When the reaction In-O + H2O → In-OH + H-O of one molecule with one In-O bond in InGaZnO$_4$ glass (one typical site: 2.19 Å bond, attacked In with 6 O neighbors, leaving O with 4 In neighbors, angles to the bond 108°, 112° and 139°) is calculated with PBE0-D3(BJ) on r2SCAN+rVV10 geometries (remark: the same calculation in r2SCAN+rVV10 missed its lab check on reaction energies; a learned potential made the glass; other bonds change too; the search is unsure in glasses with a metal; the attacked bond doesn't fully break), the ΔE$_{rxn}$ (vs. free molecule + empty glass, negative = favourable) is 0.61 eV.
We ran HSE06-D3(BJ)//r2SCAN+rVV10 on the etch step (*O)2SnF2 + HF(g) → (*O)SnF3···*OH (HF adding across the Sn-O back bond; once the site has reacted with 1 HF; Sn in place of the reacting Si atom; the site also has a dative bond to *OH) on (101) surface of α-cristobalite SiO$_2$ with a single-silanol density of 4.9 nm⁻² (1.63 nm² surface cell) (remark: r2SCAN+rVV10 missed its lab check on barriers) and found that its energy barrier from the adsorbed reactants to the transition state is 0.30 eV, its transition-state energy relative to the separated reactants is -0.22 eV and its backward barrier is 0.40 eV.